First-principles data

TaLuSrBaO$_{6}$ (space group I$\bar{4}$, No. 82), (001) surface plane, against: Si by r2SCAN meta-GGA → ionization energy calculated with the slab's functional 4.90 eV, E$_{vac}$ − E$_{CBM}$ with the slab's XC functional 0.73 eV